GeHgRb<sub>2</sub>Se<sub>4</sub> (I-42m) by PET-OMat-S (machine-learned potential) => bulk modulus K 17 GPa
Cd2Y6Ga3Si (I4mm) by SevenNet-l3i5 (machine-learned potential) => bulk modulus K 63 GPa
BaCuGe<sub>3</sub> (I4mm) by r2SCAN => bulk modulus K 66 GPa
Br<sub>2</sub>Cl<sub>4</sub>Cs<sub>2</sub>Si (I4/mmm) by PBEsol => bulk modulus K 11 GPa
AuNa<sub>3</sub>Se<sub>2</sub> (R-3c) by PET-OMat-S (machine-learned potential) => bulk modulus K 23 GPa
CaGa<sub>3</sub>LiRu (R3m) by HSE06 => bulk modulus K 84 GPa
AgCl<sub>6</sub>CsFrTl (F-43m) by PET-MAD-S 1.6 (machine-learned potential) => bulk modulus K 35 GPa
TaW3CN3 (Pmm2) by PBEsol => bulk modulus K 397 GPa
Pd<sub>2</sub>PtTa (P4/mmm) by LDA => bulk modulus K 281 GPa
Cd<sub>3</sub>HgS<sub>2</sub>Te<sub>2</sub> (R3m) by Stillinger-Weber (force field) => bulk modulus K 48 GPa
GaGeRhRu (F-43m) by PBEsol => bulk modulus K 221 GPa
As<sub>4</sub>MgNa<sub>2</sub>Rb<sub>2</sub>Zn<sub>3</sub> (Fmm2) by PBEsol => bulk modulus K 25 GPa
CuIn<sub>4</sub>Rh (I422) by MACE-MPA-0 (machine-learned potential) => bulk modulus K 74 GPa
CaMg<sub>5</sub>P<sub>4</sub> (P-3m1) by PET-MAD-S 1.6 (machine-learned potential) => bulk modulus K 61 GPa
Sc2Ru3In (Cmmm) by HSE06 => bulk modulus K 165 GPa
AgCaCsTe<sub>2</sub> (I-4m2) by PBEsol => bulk modulus K 19 GPa
InOSc<sub>2</sub> (R-3m) by HSE06 => bulk modulus K 108 GPa
LiRhSe<sub>2</sub> (R-3m) by PBEsol => bulk modulus K 59 GPa
Ag<sub>2</sub>AuLu<sub>3</sub>Pd<sub>6</sub> (C2/m) by PBEsol => bulk modulus K 147 GPa
HgK<sub>4</sub>Sb<sub>2</sub> (R-3m) by PET-OMAD-S+D3(BJ) (machine-learned potential) => bulk modulus K 15 GPa
MoPtRhW (Pmmm) by r2SCAN => bulk modulus K 307 GPa
ordered Ga<sub>0.25</sub>Al<sub>0.75</sub>N (Pm) by PBEsol => bulk modulus K 199 GPa
Na<sub>2</sub>S<sub>3</sub>SeSiSr (Cm) by HSE06 => bulk modulus K 25 GPa
P<sub>2</sub>Pd<sub>2</sub>Sr (P4/mmm) by HSE06 => bulk modulus K 101 GPa
Mg2Zn3Se5 (R3m) by PET-MAD-S 1.6 (machine-learned potential) => bulk modulus K 54 GPa
Al<sub>3</sub>Pt<sub>2</sub>TiW<sub>2</sub> (P4mm) by MACE-MPA-0 (machine-learned potential) => bulk modulus K 186 GPa
FeGa<sub>2</sub> (Fm-3m) by HSE06 (remark: not the ground state; doubtful) => bulk modulus K 125 GPa
Ni5Au (P4/mmm) by EAM (force field) => bulk modulus K 151 GPa
AlGa<sub>2</sub>InSb<sub>4</sub> (I-4) by PET-OMAD-S (machine-learned potential) => bulk modulus K 47 GPa
Cu<sub>2</sub>GeMgSe<sub>4</sub> (I-42m) by PBEsol => bulk modulus K 64 GPa
potassium indium tungstate (P-3m1) by PBEsol => bulk modulus K 32 GPa
RuNi2Ag (R-3m) by PET-OMat-S (machine-learned potential) => bulk modulus K 174 GPa